Pt3Si in Pnma, r2SCAN structure, axes c < a < b
functional: PBEsol + Boltzmann transport with a constant mean free path
remark: the same calculation in r2SCAN missed its lab check; a component's sign depends on the scattering that is assumed
295 K ordinary Hall coeff. (low field, B along a, − for electrons, + for holes): 4.50 ×10⁻¹⁰ m³/C
ordinary low-field Hall coefficient R_H for B ∥ b at 295 K (negative for electrons): 1.02 ×10⁻¹⁰ m³/C
R_H (ordinary, B → 0, B ∥ c, T = 295 K, negative if electron-like): 10.7 ×10⁻¹⁰ m³/C
ordinary ⟨R_H⟩ (295 K, B → 0, orientation average): 5.39 ×10⁻¹⁰ m³/C

hexagonal AlPtHf in P-62m, hexagonal, after r2SCAN structural relaxation
functional: r2SCAN with spin–orbit coupling + Boltzmann transport with a constant relaxation time
remark: the same calculation in r2SCAN missed its lab check on Hall coefficients for a constant mean free path; so anisotropic that a polycrystal's value can lie far from the mean
295 K ordinary Hall coeff. (low field, B along a, − for electrons, + for holes): 5.59 ×10⁻¹⁰ m³/C
R_H (ordinary, B → 0, B ∥ c, T = 295 K, negative if electron-like): 13.9 ×10⁻¹⁰ m³/C
ordinary ⟨R_H⟩ (295 K, B → 0, orientation average): 8.35 ×10⁻¹⁰ m³/C

L12 SnNi3, after r2SCAN structural relaxation
functional: LAK + Boltzmann transport with a constant mean free path
remark: the same calculation in r2SCAN missed its lab check; the mean Hall coefficient's sign depends on the scattering that is assumed
295 K ordinary Hall coeff. (low field, − for electrons, + for holes): 1.18 ×10⁻¹⁰ m³/C

hexagonal IrAl3 in P6_3/mmc, hexagonal, after r2SCAN structural relaxation
functional: HSE06 + Boltzmann transport with a constant relaxation time
remark: the same calculation in r2SCAN missed its lab check on Hall coefficients for a constant mean free path; a component's sign depends on the scattering that is assumed
295 K ordinary Hall coeff. (low field, B along a, − for electrons, + for holes): 10.6 ×10⁻¹⁰ m³/C
R_H (ordinary, B → 0, B ∥ c, T = 295 K, negative if electron-like): 22.7 ×10⁻¹⁰ m³/C
ordinary ⟨R_H⟩ (295 K, B → 0, orientation average): 14.6 ×10⁻¹⁰ m³/C

half-Heusler SnInLi
functional: r2SCAN + Boltzmann transport with electron-phonon scattering
remark: this method missed its lab check on Hall coefficients for a constant mean free path; its Fermi surface is small, so slight doping could change this greatly; may not be converged
295 K ordinary Hall coeff. (low field, − for electrons, + for holes): -216 ×10⁻¹⁰ m³/C
295 K carrier Hall mobility (phonon scattering only): 460 cm²/(V s)

rhombohedral Sn2Na5 in R-3m, rhombohedral, after r2SCAN structural relaxation
functional: r2SCAN + Boltzmann transport with a constant relaxation time
remark: this method missed its lab check on Hall coefficients for a constant mean free path; a component's sign depends on the scattering that is assumed
295 K ordinary Hall coeff. (low field, B along a, − for electrons, + for holes): 15.0 ×10⁻¹⁰ m³/C
R_H (ordinary, B → 0, B ∥ c, T = 295 K, negative if electron-like): 3.27 ×10⁻¹⁰ m³/C
ordinary ⟨R_H⟩ (295 K, B → 0, orientation average): 11.1 ×10⁻¹⁰ m³/C

Sc3As2 in Pnma, r2SCAN structure, axes b < a < c
functional: LAK + Boltzmann transport with a constant relaxation time
remark: the same calculation in r2SCAN missed its lab check on Hall coefficients for a constant mean free path; the mean Hall coefficient's sign depends on the scattering that is assumed; so anisotropic that a polycrystal's value can lie far from the mean
295 K ordinary Hall coeff. (low field, B along a, − for electrons, + for holes): -1.37 ×10⁻¹⁰ m³/C
ordinary low-field Hall coefficient R_H for B ∥ b at 295 K (negative for electrons): 16.7 ×10⁻¹⁰ m³/C
R_H (ordinary, B → 0, B ∥ c, T = 295 K, negative if electron-like): -0.625 ×10⁻¹⁰ m³/C
ordinary ⟨R_H⟩ (295 K, B → 0, orientation average): 4.90 ×10⁻¹⁰ m³/C

trigonal Pb2Ag5O6 in P-31m, trigonal, after r2SCAN structural relaxation
functional: HSE06 + Boltzmann transport with a constant mean free path
remark: the same calculation in r2SCAN missed its lab check
295 K ordinary Hall coeff. (low field, B along a, − for electrons, + for holes): -7.09 ×10⁻¹⁰ m³/C
R_H (ordinary, B → 0, B ∥ c, T = 295 K, negative if electron-like): -12.7 ×10⁻¹⁰ m³/C
ordinary ⟨R_H⟩ (295 K, B → 0, orientation average): -8.96 ×10⁻¹⁰ m³/C

LuRu in Pm-3m, r2SCAN structure
functional: PBEsol + Boltzmann transport with a constant relaxation time
remark: the same calculation in r2SCAN missed its lab check on Hall coefficients for a constant mean free path
295 K ordinary Hall coeff. (low field, − for electrons, + for holes): 0.444 ×10⁻¹⁰ m³/C

NbRh3 in Pm-3m
functional: RPBE + Boltzmann transport with electron-phonon scattering
remark: the same calculation in r2SCAN missed its lab check on Hall coefficients for a constant mean free path
295 K ordinary Hall coeff. (low field, − for electrons, + for holes): 3.75 ×10⁻¹⁰ m³/C
295 K carrier Hall mobility (phonon scattering only): 39 cm²/(V s)

tetragonal CdPd5Se in P4/mmm, tetragonal, after r2SCAN structural relaxation
functional: LAK + Boltzmann transport with a constant mean free path
remark: the same calculation in r2SCAN missed its lab check; a component's sign depends on the scattering that is assumed
295 K ordinary Hall coeff. (low field, B along a, − for electrons, + for holes): 4.55 ×10⁻¹⁰ m³/C
R_H (ordinary, B → 0, B ∥ c, T = 295 K, negative if electron-like): -3.48 ×10⁻¹⁰ m³/C
ordinary ⟨R_H⟩ (295 K, B → 0, orientation average): 1.88 ×10⁻¹⁰ m³/C

B2 RhHf, after r2SCAN structural relaxation
functional: PBEsol + Boltzmann transport with a constant mean free path
remark: the same calculation in r2SCAN missed its lab check; the lattice has imaginary phonons at 295 K in one or more functionals
295 K ordinary Hall coeff. (low field, − for electrons, + for holes): -0.903 ×10⁻¹⁰ m³/C

tetragonal PbPd2Lu2 in P4/mbm, tetragonal, after r2SCAN structural relaxation
functional: PBEsol + Boltzmann transport with a constant relaxation time
remark: the same calculation in r2SCAN missed its lab check on Hall coefficients for a constant mean free path
295 K ordinary Hall coeff. (low field, B along a, − for electrons, + for holes): 1.42 ×10⁻¹⁰ m³/C
R_H (ordinary, B → 0, B ∥ c, T = 295 K, negative if electron-like): 0.052 ×10⁻¹⁰ m³/C
ordinary ⟨R_H⟩ (295 K, B → 0, orientation average): 0.962 ×10⁻¹⁰ m³/C

orthorhombic OsHfSi in Ima2, orthorhombic, r2SCAN-optimized geometry with lattice parameters c < a < b
functional: r2SCAN with spin–orbit coupling + Boltzmann transport with a constant mean free path
remark: the same calculation in r2SCAN missed its lab check; so anisotropic that a polycrystal's value can lie far from the mean
295 K ordinary Hall coeff. (low field, B along a, − for electrons, + for holes): 9.44 ×10⁻¹⁰ m³/C
ordinary low-field Hall coefficient R_H for B ∥ b at 295 K (negative for electrons): 4.39 ×10⁻¹⁰ m³/C
R_H (ordinary, B → 0, B ∥ c, T = 295 K, negative if electron-like): -5.95 ×10⁻¹⁰ m³/C
ordinary ⟨R_H⟩ (295 K, B → 0, orientation average): 2.62 ×10⁻¹⁰ m³/C

hexagonal PbCuLa in P6_3/mmc, hexagonal, after r2SCAN structural relaxation
functional: HSE06 + Boltzmann transport with a constant mean free path
remark: the same calculation in r2SCAN missed its lab check; the mean Hall coefficient's sign depends on the scattering that is assumed; so anisotropic that a polycrystal's value can lie far from the mean
295 K ordinary Hall coeff. (low field, B along a, − for electrons, + for holes): -6.29 ×10⁻¹⁰ m³/C
R_H (ordinary, B → 0, B ∥ c, T = 295 K, negative if electron-like): -1.08 ×10⁻¹⁰ m³/C
ordinary ⟨R_H⟩ (295 K, B → 0, orientation average): -4.55 ×10⁻¹⁰ m³/C

tetragonal CuZrSi2 in P4/nmm, tetragonal, after r2SCAN structural relaxation
functional: HSE06 + Boltzmann transport with a constant relaxation time
remark: the same calculation in r2SCAN missed its lab check on Hall coefficients for a constant mean free path
295 K ordinary Hall coeff. (low field, B along a, − for electrons, + for holes): 4.39 ×10⁻¹⁰ m³/C
R_H (ordinary, B → 0, B ∥ c, T = 295 K, negative if electron-like): 0.726 ×10⁻¹⁰ m³/C
ordinary ⟨R_H⟩ (295 K, B → 0, orientation average): 3.17 ×10⁻¹⁰ m³/C

orthorhombic Al2Ru3B2 in Cmmm, orthorhombic, r2SCAN-optimized geometry with lattice parameters c < a < b
functional: LAK + Boltzmann transport with a constant relaxation time
remark: the same calculation in r2SCAN missed its lab check on Hall coefficients for a constant mean free path
295 K ordinary Hall coeff. (low field, B along a, − for electrons, + for holes): 1.74 ×10⁻¹⁰ m³/C
ordinary low-field Hall coefficient R_H for B ∥ b at 295 K (negative for electrons): 2.28 ×10⁻¹⁰ m³/C
R_H (ordinary, B → 0, B ∥ c, T = 295 K, negative if electron-like): 4.08 ×10⁻¹⁰ m³/C
ordinary ⟨R_H⟩ (295 K, B → 0, orientation average): 2.70 ×10⁻¹⁰ m³/C

Heusler AlHfCu2
functional: r2SCAN + Boltzmann transport with electron-phonon scattering
remark: this method missed its lab check on Hall coefficients for a constant mean free path
295 K ordinary Hall coeff. (low field, − for electrons, + for holes): -2.43 ×10⁻¹⁰ m³/C
295 K carrier Hall mobility (phonon scattering only): 19 cm²/(V s)

cubic Pb3La4 in I-43d, cubic, after r2SCAN structural relaxation
functional: PBEsol + Boltzmann transport with a constant relaxation time
remark: the same calculation in r2SCAN missed its lab check on Hall coefficients for a constant mean free path; its Fermi surface is small, so slight doping could change this greatly; it has a gap, or nearly one, in some functional, so may be no metal; the mean Hall coefficient's sign depends on the scattering that is assumed
295 K ordinary Hall coeff. (low field, − for electrons, + for holes): 201 ×10⁻¹⁰ m³/C

hexagonal Cu4Hf3Ge2 in P-62m, hexagonal, after r2SCAN structural relaxation
functional: HSE06 + Boltzmann transport with a constant mean free path
remark: the same calculation in r2SCAN missed its lab check
295 K ordinary Hall coeff. (low field, B along a, − for electrons, + for holes): -7.51 ×10⁻¹⁰ m³/C
R_H (ordinary, B → 0, B ∥ c, T = 295 K, negative if electron-like): 0.382 ×10⁻¹⁰ m³/C
ordinary ⟨R_H⟩ (295 K, B → 0, orientation average): -4.88 ×10⁻¹⁰ m³/C

cubic Ir3V in Pm-3m, cubic
functional: r2SCAN + Boltzmann transport with electron-phonon scattering
remark: this method missed its lab check on Hall coefficients for a constant mean free path
295 K ordinary Hall coeff. (low field, − for electrons, + for holes): 3.32 ×10⁻¹⁰ m³/C
295 K carrier Hall mobility (phonon scattering only): 31 cm²/(V s)

tetragonal Ag2LaSi2 in I4/mmm, tetragonal, after r2SCAN structural relaxation
functional: r2SCAN + Boltzmann transport with a constant mean free path
remark: this method missed its lab check
295 K ordinary Hall coeff. (low field, B along a, − for electrons, + for holes): 5.01 ×10⁻¹⁰ m³/C
R_H (ordinary, B → 0, B ∥ c, T = 295 K, negative if electron-like): 1.98 ×10⁻¹⁰ m³/C
ordinary ⟨R_H⟩ (295 K, B → 0, orientation average): 4.00 ×10⁻¹⁰ m³/C

α-pentatantalum trisilicide, after r2SCAN structural relaxation
functional: LAK + Boltzmann transport with a constant relaxation time
remark: the same calculation in r2SCAN missed its lab check on Hall coefficients for a constant mean free path
295 K ordinary Hall coeff. (low field, B along a, − for electrons, + for holes): -4.30 ×10⁻¹⁰ m³/C
R_H (ordinary, B → 0, B ∥ c, T = 295 K, negative if electron-like): -7.10 ×10⁻¹⁰ m³/C
ordinary ⟨R_H⟩ (295 K, B → 0, orientation average): -5.23 ×10⁻¹⁰ m³/C

hexagonal Cd2Lu in P6/mmm, hexagonal, after r2SCAN structural relaxation
functional: LAK + Boltzmann transport with a constant mean free path
remark: the same calculation in r2SCAN missed its lab check; the lattice has imaginary phonons at 295 K in one or more functionals; the mean Hall coefficient's sign depends on the scattering that is assumed
295 K ordinary Hall coeff. (low field, B along a, − for electrons, + for holes): -1.55 ×10⁻¹⁰ m³/C
R_H (ordinary, B → 0, B ∥ c, T = 295 K, negative if electron-like): 2.33 ×10⁻¹⁰ m³/C
ordinary ⟨R_H⟩ (295 K, B → 0, orientation average): -0.257 ×10⁻¹⁰ m³/C

hexagonal Pt2LuB in P6_222, hexagonal, after r2SCAN structural relaxation
functional: r2SCAN + Boltzmann transport with a constant relaxation time
remark: this method missed its lab check on Hall coefficients for a constant mean free path; the mean Hall coefficient's sign depends on the scattering that is assumed
295 K ordinary Hall coeff. (low field, B along a, − for electrons, + for holes): -7.21 ×10⁻¹⁰ m³/C
R_H (ordinary, B → 0, B ∥ c, T = 295 K, negative if electron-like): 5.62 ×10⁻¹⁰ m³/C
ordinary ⟨R_H⟩ (295 K, B → 0, orientation average): -2.93 ×10⁻¹⁰ m³/C

hexagonal In3AgZr5 in P6_3/mcm, hexagonal, after r2SCAN structural relaxation
functional: r2SCAN + Boltzmann transport with a constant mean free path
remark: this method missed its lab check; a component's sign depends on the scattering that is assumed; the bands' parts of the mean Hall coefficient nearly cancel, so unequal scattering could change even its sign; so anisotropic that a polycrystal's value can lie far from the mean
295 K ordinary Hall coeff. (low field, B along a, − for electrons, + for holes): 0.780 ×10⁻¹⁰ m³/C
R_H (ordinary, B → 0, B ∥ c, T = 295 K, negative if electron-like): 5.55 ×10⁻¹⁰ m³/C
ordinary ⟨R_H⟩ (295 K, B → 0, orientation average): 2.37 ×10⁻¹⁰ m³/C

cubic TlSc3C in Pm-3m, cubic, after r2SCAN structural relaxation
functional: r2SCAN + Boltzmann transport with a constant relaxation time
remark: this method missed its lab check on Hall coefficients for a constant mean free path; its Fermi surface is small, so slight doping could change this greatly
295 K ordinary Hall coeff. (low field, − for electrons, + for holes): -127 ×10⁻¹⁰ m³/C

tetragonal CuNb4Si in P4/mcc, tetragonal, after r2SCAN structural relaxation
functional: HSE06 + Boltzmann transport with a constant relaxation time
remark: the same calculation in r2SCAN missed its lab check on Hall coefficients for a constant mean free path; the mean Hall coefficient's sign depends on the scattering that is assumed; so anisotropic that a polycrystal's value can lie far from the mean
295 K ordinary Hall coeff. (low field, B along a, − for electrons, + for holes): -2.98 ×10⁻¹⁰ m³/C
R_H (ordinary, B → 0, B ∥ c, T = 295 K, negative if electron-like): 1.00 ×10⁻¹⁰ m³/C
ordinary ⟨R_H⟩ (295 K, B → 0, orientation average): -1.65 ×10⁻¹⁰ m³/C

cubic HgSr in Pm-3m, cubic, after r2SCAN structural relaxation
functional: r2SCAN with spin–orbit coupling + Boltzmann transport with a constant relaxation time
remark: the same calculation in r2SCAN missed its lab check on Hall coefficients for a constant mean free path
295 K ordinary Hall coeff. (low field, − for electrons, + for holes): 0.181 ×10⁻¹⁰ m³/C

Chevrel phase Mo6LiSe8 in R-3, rhombohedral, after r2SCAN structural relaxation
functional: PBEsol + Boltzmann transport with a constant relaxation time
remark: the same calculation in r2SCAN missed its lab check on Hall coefficients for a constant mean free path; the mean Hall coefficient's sign depends on the scattering that is assumed
295 K ordinary Hall coeff. (low field, B along a, − for electrons, + for holes): -7.03 ×10⁻¹⁰ m³/C
R_H (ordinary, B → 0, B ∥ c, T = 295 K, negative if electron-like): -7.08 ×10⁻¹⁰ m³/C
ordinary ⟨R_H⟩ (295 K, B → 0, orientation average): -7.04 ×10⁻¹⁰ m³/C

KHg in P-1, r2SCAN structure, axes a < b < c
functional: r2SCAN + Boltzmann transport with a constant mean free path
remark: this method missed its lab check; a component's sign depends on the scattering that is assumed; the bands' parts of the mean Hall coefficient nearly cancel, so unequal scattering could change even its sign; so anisotropic that a polycrystal's value can lie far from the mean
ordinary ⟨R_H⟩ (295 K, B → 0, orientation average): -2.71 ×10⁻¹⁰ m³/C

orthorhombic Al4Sr10Si6O in Immm, orthorhombic, crystal structure from r²SCAN, cell edges a, b, c in order of increasing length
functional: HSE06 + Boltzmann transport with a constant mean free path
remark: the same calculation in r2SCAN missed its lab check; the mean Hall coefficient's sign depends on the scattering that is assumed; so anisotropic that a polycrystal's value can lie far from the mean; numerically unsure, as it hardly conducts in one direction
295 K ordinary Hall coeff. (low field, B along a, − for electrons, + for holes): -135 ×10⁻¹⁰ m³/C
ordinary low-field Hall coefficient R_H for B ∥ b at 295 K (negative for electrons): 0.143 ×10⁻¹⁰ m³/C
R_H (ordinary, B → 0, B ∥ c, T = 295 K, negative if electron-like): -0.263 ×10⁻¹⁰ m³/C
ordinary ⟨R_H⟩ (295 K, B → 0, orientation average): -44.9 ×10⁻¹⁰ m³/C